compound & space group & system & theory & remark & result \\
\hline
O6 P2 Pt1 & Pmna, #53 & hole carriers & r²SCAN with spin–orbit coupling & The holes are so heavy that they may hop rather than move in bands, which the calculation assumes & S at carrier concentration 1e+18 cm⁻³ and T = 600 K 810 μV K⁻¹; S at carrier concentration 1e+19 cm⁻³ and T = 600 K 612 μV K⁻¹; S at carrier concentration 1e+20 cm⁻³ and T = 600 K 413 μV K⁻¹; S at carrier concentration 1e+21 cm⁻³ and T = 600 K 214 μV K⁻¹ \\
Ag1 As1 O4 Sr1 & Cmcm, #63 & hole carriers & HSE06 with spin–orbit coupling & - & S at carrier concentration 1e+18 cm⁻³ and T = 600 K 753 μV K⁻¹; S at carrier concentration 1e+19 cm⁻³ and T = 600 K 555 μV K⁻¹; S at carrier concentration 1e+20 cm⁻³ and T = 600 K 358 μV K⁻¹; S at carrier concentration 1e+21 cm⁻³ and T = 600 K 171 μV K⁻¹ \\
Mg2 S4 Se1 Zn3 & I-4m2, #119 & negative charge carriers (e⁻) & r²SCAN with spin–orbit coupling & - & S at carrier concentration 1e+18 cm⁻³ and T = 600 K -392 μV K⁻¹; S at carrier concentration 1e+19 cm⁻³ and T = 600 K -203 μV K⁻¹; S at carrier concentration 1e+20 cm⁻³ and T = 600 K -66 μV K⁻¹ \\
Ge1 Nb3 S6 & P6₃/mcm, #193 & hole carriers & r²SCAN with spin–orbit coupling & The undoped crystal's own electrons and holes change the coefficient by 10 μV/K or more up to 10²¹ per cm³ at 300 K, up to 10²¹ at 600 K and up to 10²¹ at 900 K, and the second set's often at heavier doping and lower temperature too. Those values hang on the overlap, and on giving electrons and holes the same relaxation time. r2SCAN can close a real gap. HSE06 gives these bands no gap & S at carrier concentration 1e+18 cm⁻³ and T = 600 K 26 μV K⁻¹; S at carrier concentration 1e+19 cm⁻³ and T = 600 K 26 μV K⁻¹; S at carrier concentration 1e+20 cm⁻³ and T = 600 K 26 μV K⁻¹; S at carrier concentration 1e+21 cm⁻³ and T = 600 K 22 μV K⁻¹ \\
3R-molybdenum disulfide & - & negative charge carriers (e⁻) & HSE06 with spin–orbit coupling & - & S at carrier concentration 1e+18 cm⁻³ and T = 600 K -693 μV K⁻¹; S at carrier concentration 1e+19 cm⁻³ and T = 600 K -495 μV K⁻¹; S at carrier concentration 1e+20 cm⁻³ and T = 600 K -300 μV K⁻¹; S at carrier concentration 1e+21 cm⁻³ and T = 600 K -128 μV K⁻¹ \\
Sr2MgAsP & Cmc21 & electrons & HSE06 with spin–orbit coupling & - & S at carrier concentration 1e+18 cm⁻³ and T = 600 K -504 μV K⁻¹; S at carrier concentration 1e+19 cm⁻³ and T = 600 K -310 μV K⁻¹; S at carrier concentration 1e+20 cm⁻³ and T = 600 K -143 μV K⁻¹; S at carrier concentration 1e+21 cm⁻³ and T = 600 K -63 μV K⁻¹ \\
alpha-boron oxide & - & negative charge carriers (e⁻) & r²SCAN with spin–orbit coupling & - & S at carrier concentration 1e+18 cm⁻³ and T = 600 K -735 μV K⁻¹; S at carrier concentration 1e+19 cm⁻³ and T = 600 K -537 μV K⁻¹; S at carrier concentration 1e+20 cm⁻³ and T = 600 K -340 μV K⁻¹; S at carrier concentration 1e+21 cm⁻³ and T = 600 K -158 μV K⁻¹ \\
O8 Pt3 Sr2 & C2/m, #12 & negative charge carriers (e⁻) & HSE06 with spin–orbit coupling & - & S at carrier concentration 1e+18 cm⁻³ and T = 600 K -736 μV K⁻¹; S at carrier concentration 1e+19 cm⁻³ and T = 600 K -537 μV K⁻¹; S at carrier concentration 1e+20 cm⁻³ and T = 600 K -339 μV K⁻¹; S at carrier concentration 1e+21 cm⁻³ and T = 600 K -144 μV K⁻¹ \\
Cu2 Se3 Te1 & Cc, #9 & hole carriers & r²SCAN with spin–orbit coupling & The undoped crystal's own electrons and holes change the coefficient by 10 μV/K or more up to 10¹⁹ per cm³ at 600 K and up to 10²⁰ at 900 K, and the second set's often at heavier doping and lower temperature too. Those values hang on the gap, and on giving electrons and holes the same relaxation time. r2SCAN usually makes a gap too narrow. HSE06 gives these bands a gap of 0.97 eV & S at carrier concentration 1e+18 cm⁻³ and T = 600 K 77 μV K⁻¹; S at carrier concentration 1e+19 cm⁻³ and T = 600 K 455 μV K⁻¹; S at carrier concentration 1e+20 cm⁻³ and T = 600 K 312 μV K⁻¹; S at carrier concentration 1e+21 cm⁻³ and T = 600 K 141 μV K⁻¹ \\
Mg2 N4 Nb1 Sc1 & P2/m, #10 & hole carriers & r²SCAN with spin–orbit coupling & The undoped crystal's own electrons and holes change the coefficient by 10 μV/K or more up to 10¹⁸ per cm³ at 600 K and up to 10¹⁹ at 900 K, and the second set's often at heavier doping and lower temperature too. Those values, of which some even have their sign reversed, hang on the gap, and on giving electrons and holes the same relaxation time. r2SCAN usually makes a gap too narrow. HSE06 gives these bands a gap of 1.08 eV & S at carrier concentration 1e+18 cm⁻³ and T = 600 K 489 μV K⁻¹; S at carrier concentration 1e+19 cm⁻³ and T = 600 K 463 μV K⁻¹; S at carrier concentration 1e+20 cm⁻³ and T = 600 K 280 μV K⁻¹; S at carrier concentration 1e+21 cm⁻³ and T = 600 K 131 μV K⁻¹ \\
CuGaSeS & Cc & electrons & r²SCAN with spin–orbit coupling & - & S at carrier concentration 1e+18 cm⁻³ and T = 600 K -331 μV K⁻¹; S at carrier concentration 1e+19 cm⁻³ and T = 600 K -154 μV K⁻¹; S at carrier concentration 1e+20 cm⁻³ and T = 600 K -51 μV K⁻¹ \\
double perovskite Ba₂DySbO₆ & - & negative charge carriers (e⁻) & DFT-HSE06 & - & S at carrier concentration 1e+18 cm⁻³ and T = 600 K -458 μV K⁻¹; S at carrier concentration 1e+19 cm⁻³ and T = 600 K -265 μV K⁻¹; S at carrier concentration 1e+20 cm⁻³ and T = 600 K -106 μV K⁻¹ \\
Ag2 Ge1 Hg1 Te4 & I-4, #82 & negative charge carriers (e⁻) & HSE06 with spin–orbit coupling & - & S at carrier concentration 1e+18 cm⁻³ and T = 600 K -223 μV K⁻¹; S at carrier concentration 1e+19 cm⁻³ and T = 600 K -116 μV K⁻¹; S at carrier concentration 1e+20 cm⁻³ and T = 600 K -100 μV K⁻¹ \\
phenacite-type lithium molybdate & - & hole carriers & r²SCAN with spin–orbit coupling & The holes are so heavy that they may hop rather than move in bands, which the calculation assumes & S at carrier concentration 1e+18 cm⁻³ and T = 600 K 802 μV K⁻¹; S at carrier concentration 1e+19 cm⁻³ and T = 600 K 603 μV K⁻¹; S at carrier concentration 1e+20 cm⁻³ and T = 600 K 404 μV K⁻¹; S at carrier concentration 1e+21 cm⁻³ and T = 600 K 204 μV K⁻¹ \\
β-hafnium oxide phosphate & - & hole carriers & r²SCAN with spin–orbit coupling & - & S at carrier concentration 1e+18 cm⁻³ and T = 600 K 756 μV K⁻¹; S at carrier concentration 1e+19 cm⁻³ and T = 600 K 558 μV K⁻¹; S at carrier concentration 1e+20 cm⁻³ and T = 600 K 360 μV K⁻¹; S at carrier concentration 1e+21 cm⁻³ and T = 600 K 170 μV K⁻¹ \\
HfZrO₄ (HZO) & P2₁, #4 & hole carriers & r²SCAN with spin–orbit coupling & - & S at carrier concentration 1e+18 cm⁻³ and T = 600 K 766 μV K⁻¹; S at carrier concentration 1e+19 cm⁻³ and T = 600 K 568 μV K⁻¹; S at carrier concentration 1e+20 cm⁻³ and T = 600 K 373 μV K⁻¹; S at carrier concentration 1e+21 cm⁻³ and T = 600 K 197 μV K⁻¹ \\
AuSeO3 & P-1 & electrons & HSE06 with spin–orbit coupling & - & S at carrier concentration 1e+18 cm⁻³ and T = 600 K -754 μV K⁻¹; S at carrier concentration 1e+19 cm⁻³ and T = 600 K -556 μV K⁻¹; S at carrier concentration 1e+20 cm⁻³ and T = 600 K -359 μV K⁻¹; S at carrier concentration 1e+21 cm⁻³ and T = 600 K -172 μV K⁻¹ \\
O11 Sr1 Ta4 & P6₃22, #182 & hole carriers & HSE06 with spin–orbit coupling & - & S at carrier concentration 1e+18 cm⁻³ and T = 600 K 714 μV K⁻¹; S at carrier concentration 1e+19 cm⁻³ and T = 600 K 516 μV K⁻¹; S at carrier concentration 1e+20 cm⁻³ and T = 600 K 325 μV K⁻¹; S at carrier concentration 1e+21 cm⁻³ and T = 600 K 167 μV K⁻¹ \\
Ag2 Be1 Se4 Sn1 & I-42m, #121 & negative charge carriers (e⁻) & HSE06 with spin–orbit coupling & - & S at carrier concentration 1e+18 cm⁻³ and T = 600 K -347 μV K⁻¹; S at carrier concentration 1e+19 cm⁻³ and T = 600 K -174 μV K⁻¹; S at carrier concentration 1e+20 cm⁻³ and T = 600 K -106 μV K⁻¹ \\
MgNb₂O₆ (magnesium niobate) & C2/m, #12 & hole carriers & r²SCAN with spin–orbit coupling & - & S at carrier concentration 1e+18 cm⁻³ and T = 600 K 832 μV K⁻¹; S at carrier concentration 1e+19 cm⁻³ and T = 600 K 634 μV K⁻¹; S at carrier concentration 1e+20 cm⁻³ and T = 600 K 436 μV K⁻¹; S at carrier concentration 1e+21 cm⁻³ and T = 600 K 240 μV K⁻¹ \\
Bi2 O4 Zn1 & C2/m, #12 & negative charge carriers (e⁻) & r²SCAN with spin–orbit coupling & - & S at carrier concentration 1e+18 cm⁻³ and T = 600 K -581 μV K⁻¹; S at carrier concentration 1e+19 cm⁻³ and T = 600 K -383 μV K⁻¹; S at carrier concentration 1e+20 cm⁻³ and T = 600 K -193 μV K⁻¹; S at carrier concentration 1e+21 cm⁻³ and T = 600 K -54 μV K⁻¹ \\
Ag1 Cu1 In2 Se2 Te2 & C2, #5 & hole carriers & HSE06 with spin–orbit coupling & - & S at carrier concentration 1e+18 cm⁻³ and T = 600 K 538 μV K⁻¹; S at carrier concentration 1e+19 cm⁻³ and T = 600 K 347 μV K⁻¹; S at carrier concentration 1e+20 cm⁻³ and T = 600 K 183 μV K⁻¹; S at carrier concentration 1e+21 cm⁻³ and T = 600 K 78 μV K⁻¹ \\
C3 In2 N6 & R-3c, #167 & negative charge carriers (e⁻) & r²SCAN with spin–orbit coupling & - & S at carrier concentration 1e+18 cm⁻³ and T = 600 K -577 μV K⁻¹; S at carrier concentration 1e+19 cm⁻³ and T = 600 K -380 μV K⁻¹; S at carrier concentration 1e+20 cm⁻³ and T = 600 K -192 μV K⁻¹; S at carrier concentration 1e+21 cm⁻³ and T = 600 K -60 μV K⁻¹ \\
Al2 Mg2 S5 & P-3m1, #164 & hole carriers & r²SCAN with spin–orbit coupling & - & S at carrier concentration 1e+18 cm⁻³ and T = 600 K 700 μV K⁻¹; S at carrier concentration 1e+19 cm⁻³ and T = 600 K 501 μV K⁻¹; S at carrier concentration 1e+20 cm⁻³ and T = 600 K 304 μV K⁻¹; S at carrier concentration 1e+21 cm⁻³ and T = 600 K 108 μV K⁻¹ \\
Ag1 Au1 Te1 & C2/m, #12 & hole carriers & r²SCAN with spin–orbit coupling & The undoped crystal's own electrons and holes change the coefficient by 10 μV/K or more up to 10²¹ per cm³ at 300 K, up to 10²¹ at 600 K and up to 10²¹ at 900 K, and the second set's often at heavier doping and lower temperature too. Those values hang on the overlap, and on giving electrons and holes the same relaxation time. r2SCAN can close a real gap. HSE06 gives these bands no gap & S at carrier concentration 1e+18 cm⁻³ and T = 600 K 15 μV K⁻¹; S at carrier concentration 1e+19 cm⁻³ and T = 600 K 15 μV K⁻¹; S at carrier concentration 1e+20 cm⁻³ and T = 600 K 17 μV K⁻¹; S at carrier concentration 1e+21 cm⁻³ and T = 600 K 27 μV K⁻¹ \\
Ba4Mg(CN2)4F2 & P21/c & electrons & HSE06 with spin–orbit coupling & - & S at carrier concentration 1e+18 cm⁻³ and T = 600 K -683 μV K⁻¹; S at carrier concentration 1e+19 cm⁻³ and T = 600 K -485 μV K⁻¹; S at carrier concentration 1e+20 cm⁻³ and T = 600 K -289 μV K⁻¹; S at carrier concentration 1e+21 cm⁻³ and T = 600 K -111 μV K⁻¹ \\
Bi1 In1 La2 O7 & Imma, #74 & hole carriers & r²SCAN with spin–orbit coupling & - & S at carrier concentration 1e+18 cm⁻³ and T = 600 K 648 μV K⁻¹; S at carrier concentration 1e+19 cm⁻³ and T = 600 K 450 μV K⁻¹; S at carrier concentration 1e+20 cm⁻³ and T = 600 K 257 μV K⁻¹; S at carrier concentration 1e+21 cm⁻³ and T = 600 K 88 μV K⁻¹ \\
Ca1 Mg1 Sn1 & Pnma, #62 & hole carriers & r²SCAN with spin–orbit coupling & The undoped crystal's own electrons and holes change the coefficient by 10 μV/K or more up to 10²⁰ per cm³ at 300 K, up to 10²⁰ at 600 K and up to 10²⁰ at 900 K, and the second set's often at heavier doping and lower temperature too. Those values, of which some even have their sign reversed, hang on the overlap, and on giving electrons and holes the same relaxation time. r2SCAN can close a real gap. HSE06 gives these bands no gap & S at carrier concentration 1e+18 cm⁻³ and T = 600 K -38 μV K⁻¹; S at carrier concentration 1e+19 cm⁻³ and T = 600 K -32 μV K⁻¹; S at carrier concentration 1e+20 cm⁻³ and T = 600 K 31 μV K⁻¹; S at carrier concentration 1e+21 cm⁻³ and T = 600 K 50 μV K⁻¹ \\
Nb₂O₃ (niobium(III) oxide) & R-3, #148 & negative charge carriers (e⁻) & HSE06 with spin–orbit coupling & The electrons are so heavy that they may hop rather than move in bands, which the calculation assumes & S at carrier concentration 1e+18 cm⁻³ and T = 600 K 306 μV K⁻¹; S at carrier concentration 1e+19 cm⁻³ and T = 600 K -8 μV K⁻¹; S at carrier concentration 1e+20 cm⁻³ and T = 600 K -408 μV K⁻¹; S at carrier concentration 1e+21 cm⁻³ and T = 600 K -227 μV K⁻¹ \\
Mo3 Te3 Tl1 & P6₃/m, #176 & negative charge carriers (e⁻) & r²SCAN with spin–orbit coupling & The undoped crystal's own electrons and holes change the coefficient by 10 μV/K or more up to 10²⁰ per cm³ at 300 K, up to 10²¹ at 600 K and up to 10²¹ at 900 K, and the second set's often at heavier doping and lower temperature too. Those values, of which some even have their sign reversed, hang on the overlap, and on giving electrons and holes the same relaxation time. r2SCAN can close a real gap. HSE06 gives these bands no gap & S at carrier concentration 1e+18 cm⁻³ and T = 600 K 7 μV K⁻¹; S at carrier concentration 1e+19 cm⁻³ and T = 600 K 6 μV K⁻¹; S at carrier concentration 1e+20 cm⁻³ and T = 600 K 1 μV K⁻¹; S at carrier concentration 1e+21 cm⁻³ and T = 600 K -18 μV K⁻¹ \\
beta-aluminum fluoride & - & hole carriers & HSE06 with spin–orbit coupling & - & S at carrier concentration 1e+18 cm⁻³ and T = 600 K 818 μV K⁻¹; S at carrier concentration 1e+19 cm⁻³ and T = 600 K 620 μV K⁻¹; S at carrier concentration 1e+20 cm⁻³ and T = 600 K 422 μV K⁻¹; S at carrier concentration 1e+21 cm⁻³ and T = 600 K 228 μV K⁻¹ \\
AuAlS2 & R-3m & electrons & HSE06 with spin–orbit coupling & - & S at carrier concentration 1e+18 cm⁻³ and T = 600 K -541 μV K⁻¹; S at carrier concentration 1e+19 cm⁻³ and T = 600 K -344 μV K⁻¹; S at carrier concentration 1e+20 cm⁻³ and T = 600 K -160 μV K⁻¹; S at carrier concentration 1e+21 cm⁻³ and T = 600 K -44 μV K⁻¹ \\